Simulation summary

compound	system	theory	remark	result
Nb(110) with 3.3×10¹⁴ cm⁻² Cl adsorbed on the terrace	etch step *NbCl3 + *Cl → NbCl4(g) (the Nb is an adatom, and takes Cl from the terrace), cell area 1.23 nm²	r²SCAN+rVV10	not checked against measurements; the open-shell product is less sure	reaction energy (to the separated products) 6.02 eV; desorption energy of the gaseous product 5.83 eV
*CH<sub>3</sub>C(O)NCH + *O → *CH<sub>3</sub>C(O)NC + *OH on Cu(111)	-	rev-vdW-DF2	not checked against measurements	reaction energy (each species adsorbed separately) -0.52 eV
Ir(111) with 3.9×10¹⁴ cm⁻² Br adsorbed on the terrace	etch step *IrBr2 + *Br → IrBr3(g) (the Ir is an adatom, and takes Br from the terrace), cell area 1.02 nm²	RPBE//r²SCAN+rVV10	not checked against measurements; a structure isn't fully relaxed	reaction energy (to the adsorbed product in its lowest form found) 0.29 eV
splitting of chemisorbed Ru(CH<sub>3</sub>CH) into a ruthenium adatom and adsorbed CH<sub>3</sub>CH on Ru(10-11)	-	RPBE//rev-vdW-DF2	this method puts whole depositions too far uphill	reaction energy (each species adsorbed separately) -0.27 eV
decomposition of surface-bound CNH<sub>2</sub> to surface-bound CNH and hydrogen adatom on Rh(111)	-	rev-vdW-DF2	not checked against measurements	reaction energy (each species adsorbed separately) 0.38 eV
amorphous SiO<sub>2</sub> (OH/Si = 1/6, modeled as Si<sub>36</sub>O<sub>75</sub>H<sub>6</sub>)	reaction Si-OH + HF → Si-F + H2O of one molecule with one Si-OH bond, attack at Si with 4 O nearest neighbors, breaking a typical 1.61 Å bond to O, which has 1 H and 1 Si as neighbors and a bond angle of 119°	r²SCAN on r²SCAN+rVV10 geometries	the same calculation in r2SCAN+rVV10 missed its lab check on reaction energies; the glass is a bond-switching model	reaction energy (from the free gas and the empty glass, with the by-product removed to the gas, negative if favourable) -0.33 eV
Al(111) with 3.6×10¹⁴ cm⁻² Br adsorbed on the terrace	etch step *AlBr2 + *Br → AlBr3(g) (the Al is an adatom, and takes Br from the terrace), cell area 1.10 nm²	RPBE//r²SCAN+rVV10	not checked against measurements	reaction energy (to the separated products) 0.00 eV; reaction energy (to the adsorbed products, before desorption) -0.30 eV; desorption energy of the gaseous product 0.30 eV
the reaction H2O* + O* → 2 OH* on Mo(321)	-	optB88-vdW//rev-vdW-DF2	not checked against measurements	reaction energy (each species adsorbed separately) -0.99 eV
H-covered GaN(0001), strained by +1.5% in its plane	reaction H* + H* → H2(g) (recombinative desorption) at two neighbouring top atoms (Ga-H and Ga-H), three out of four top-layer atoms carry H, 1.08 nm² simulation cell	rev-vdW-DF2//r²SCAN+rVV10	not checked against measurements	reaction energy (to the separated products) 2.18 eV; reaction energy (to the adsorbed products, before desorption) 2.05 eV; desorption energy of the gaseous product 0.14 eV
the reaction SiCl3CH2CHCH2* → SiCl2CH2CHCH2* + Cl* on Ni/Si-terminated NiSi(111)	-	RPBE//rev-vdW-DF2	not checked against measurements	reaction energy (each species adsorbed separately) -0.91 eV
bare tungsten(110)	reaction SiH(NMe2)3 → SiH(NMe2)2* + NMe2* (SiH(NMe2)3 = tris(dimethylamino)silane) at a full inhibitor layer of (dimethylamino)trimethylsilane (bound by SiMe3(NMe2) → SiC5H14N* + ½ H2; 2.0 per nm²), supercell area of 1.48 nm²	r²SCAN+rVV10	not checked against measurements; other bonds change too; the inhibitors move aside, over an unknown barrier	reaction energy (from the separated reactants to the adsorbed products) 0.52 eV
amorphous SiO<sub>2</sub> film surface with an areal OH density of 4.1/nm²	reaction [C4H7O2]* + MoO2Cl2 → Cl* + [C4H7O2]MoO2Cl at a full inhibitor layer of butanoic acid (bound by nPrCOOH + OH* → C4H7O2* + H2O; 3.4 per nm²), less one molecule per cell,, supercell area of 1.45 nm²	r²SCAN+rVV10	not checked against measurements; one patch of a glass that a learned potential made; the separated products may be too high; the slab has a lower form	reaction energy (from the separated reactants to the separated products) 0.71 eV
bare TiN(100) surface	reaction OctSH → C8H17S* + H* (by S-H scission, with the H going to the surface's N; OctSH = 1-octanethiol), supercell area of 1.78 nm²	r²SCAN+rVV10	not checked against measurements	reaction energy (from the separated reactants to the adsorbed products) -1.60 eV
CHCHC(ads) → C<sub>2</sub>H<sub>2</sub>(ads) + C(ads) on Pt(111)	-	RPBE//rev-vdW-DF2	not checked against measurements	reaction energy (each species adsorbed separately) -0.05 eV
amorphous HfO2 with 6.7 OH per nm²	reaction O-H* + Ru(C6H6)(chd) → O-Ru(C6H6)(chd·H)* (Ru(C6H6)(chd) = (benzene)(1,3-cyclohexadiene)ruthenium), 1.19 nm² cell	ωB97M-V//r²SCAN+rVV10	not checked against measurements; one patch of a glass that a learned potential made	reaction energy (from the separated reactants to the adsorbed products) -0.76 eV
dissociation of adsorbed cyclo[CH(SiI<sub>3</sub>)CHCHCHCH] into adsorbed Cp and adsorbed SiI<sub>3</sub> on Ru/Si-terminated CsCl-type RuSi(110)	-	r²SCAN+rVV10//rev-vdW-DF2	not checked against measurements	reaction energy (each species adsorbed separately) -1.56 eV
surface reaction COOH(ad) → CO(ad) + OH(ad) on Si-terminated MoSi<sub>2</sub>(10-11) (hexagonal phase)	-	optB88-vdW//rev-vdW-DF2	not checked against measurements; the surface itself rearranges	reaction energy (each species adsorbed separately) -1.03 eV
reaction Ru(acac)2* → Ru(CH3C(O)CC(CH3)O)(acac)* + H* on Al-terminated RuAl(100)	acac: acetylacetonate	r²SCAN+rVV10//rev-vdW-DF2	this method puts whole depositions too far uphill	reaction energy (each species adsorbed separately) 0.13 eV
reaction Al(Me-amd)* → Al* + Me-amd* on Al-terminated θ-CuAl2(001) precovered with 10.9 Al per nm²	1.46 nm² cell, Me-amd: N,N'-dimethylacetamidinate	optB88-vdW//rev-vdW-DF2	this method puts whole depositions too far uphill; the surface itself rearranges; an adsorbed state may be short-lived	reaction energy (each species adsorbed separately) -0.15 eV
the reaction SiHOC(CH3)(CHC(CH3)(O))* → acac* + SiH* on Si-terminated IrSi(011) (axes b < a < c)	acac: acetylacetonate	RPBE//rev-vdW-DF2	not checked against measurements	reaction energy (each species adsorbed separately) 0.86 eV
elementary step SiH<sub>3</sub>OC(CH<sub>3</sub>)(CHC(CH<sub>3</sub>)(O))(ads) → acac(ads) + SiH<sub>3</sub>(ads) on the Ni(111) surface	acac: acetylacetonate	optB88-vdW//rev-vdW-DF2	not checked against measurements; a lower, chelated state may have been missed	reaction energy (each species adsorbed separately) -1.44 eV
bare (010) face of alpha-phase MoO<sub>3</sub>	ligand transfer O* + SOCl2 → O-SOCl* + Cl*, which hands Cl to a top Mo atom (originally bonded to 6 O), cell area 1.29 nm²	HSE06-D3(BJ)//r²SCAN+rVV10	not checked against measurements; the ligand ends on another atom; the slab may be too thin	reaction energy (from the separated reactants to the product, at the best site found) 0.50 eV
amorphous Si3N4 with 4.3 NH2 and 4.3 NH per nm²	etch step (*N)3Si(NH2) + HF(g) + HF(g) → (*N)2SiF(NH2) + *NH + HF(g) (HF breaking the Si-N back bond, with a second HF as the proton's relay), Si site with initial Si–N bond lengths of 1.73, 1.73, 1.79 and 1.79 Å, cell area 1.16 nm²	ωB97M-V//r²SCAN+rVV10	not checked against measurements; its edge-sharing tetrahedra may be unusually reactive; one patch of a glass that a learned potential made; one site of one small amorphous model; the surface is metastable, as it has a lower form	reaction energy (from the separated reactants to the separated products) -1.95 eV; reaction energy (from the separated reactants to the adsorbed products, before desorption) -2.69 eV; desorption energy of the gaseous product 0.74 eV
amorphous Al<sub>2</sub>O<sub>3</sub> film surface with an areal OH density of 7.2/nm²	reaction [C6H6N]* + Mo(C6H6)2 → [C6H6N]Mo(C6H6)* + C6H6 at a full inhibitor layer of aniline (bound by aniline + OH* → C6H6N* + H2O; 4.5 per nm²), less one molecule per cell,, supercell area of 1.11 nm²	rev-vdW-DF2//r²SCAN+rVV10	not checked against measurements; a structure isn't fully relaxed; one patch of a glass that a learned potential made; the slab has a lower form	reaction energy (from the separated reactants to the separated products) 1.20 eV
cyclo[C(CHC)CHCHCHCH]* → CHCHC(CHC)CHCH* on Co(0001)	-	r²SCAN+rVV10//rev-vdW-DF2	not checked against measurements; its magnetic state may differ from rev-vdW-DF2's	reaction energy (each species adsorbed separately) 0.35 eV
clean C54-TiSi<sub>2</sub>(001)	reaction Ru(dmpd)2 → Ru(dmpd)* + dmpd* (with further changes of bonds; Ru(dmpd)2 = bis(2,4-dimethylpentadienyl)ruthenium), supercell area of 1.57 nm²	optB88-vdW//r²SCAN+rVV10	not checked against measurements; other bonds change too; the slab has a lower form	reaction energy (from the separated reactants to the adsorbed products, with the surface annealed) -3.49 eV
reaction NH<sub>3</sub>* + Cl* → NH<sub>2</sub>* + HCl* on the Co/Si-terminated CoSi(100) surface	-	rev-vdW-DF2	not checked against measurements	reaction energy (each species adsorbed separately) 1.00 eV